At the SevenNet-l3i5 (machine-learned potential) level, the (100) surface of BiAlO$_3$ [Pnma] (5.4 Å film) shows a γ$_{surf}$ of 0.6 J/m^2.
At the SevenNet-l3i5 (machine-learned potential) level, the (010) surface of Rb4Au2O [C2/m] (8.7 Å film) shows a γ$_{surf}$ of 0.1 J/m^2.
At the PBEsol level, the (001) surface of ZrS$_2$ [Fd-3m] (12.9 Å film) shows a γ$_{surf}$ of 0.6 J/m^2.
At the SevenNet-l3i5 (machine-learned potential) level, the (100) surface of LaFe$_2$PN [Cmcm] (7.5 Å film) shows a γ$_{surf}$ of 1.2 J/m^2.